First-principles data

r²SCAN run on NaGaO2 (I-42d, #122), (110) slab, 7.3 Å film finished: ionization potential (IP) = 5.96 eV
r²SCAN+rVV10 run on ordered In0.75Al0.25Sb (P3m1, #156), (11-20) slab, 11.3 Å film finished: ionization potential (IP) = 4.97 eV
LAK run on Pd2GeO6, neutral O vacancy (next to 3 Pd) in a sheet, 27-atom cell (remark: doubtful) finished: ionization potential (IP) = 8.00 eV
rVV10 run on Cu2HfSe3 (P2_1/m, #11), freestanding sheet, 2 layers finished: ionization potential (IP) = 4.92 eV
r²SCAN+rVV10 run on ZrSHBr, neutral Br vacancy in a sheet, 48-atom cell (remark: doubtful) finished: ionization potential (IP) = 6.29 eV
mBEEF run on NiV2O6 (Amm2, #38), (010) slab, 10.7 Å film finished: ionization potential (IP) = 7.96 eV
r²SCAN run on Ba3ZnN2O (P4/mmm), (110) surface, 8.6 Å film finished: ionization potential (IP) = 2.41 eV
HSE03 run on MgCd3S2Se2 (R3m, #160), (11-20) slab, 10.5 Å film finished: ionization potential (IP) = 6.25 eV
GGA-PBEsol run on InGaB2As4 (P1), (010) surface, 9.2 Å film finished: ionization potential (IP) = 5.01 eV
r²SCAN run on Ge2Si (I41/amd), (101) surface, 3.9 Å film, hydrogen-capped finished: ionization potential (IP) = 5.08 eV
HSE run on ZrMoO4 (I4_1/amd, #141), (110) slab, 8.8 Å film finished: ionization potential (IP) = 4.92 eV
GGA-PBEsol run on CdO, (110) film, about 11 Å thick finished: ionization potential (IP) = 4.87 eV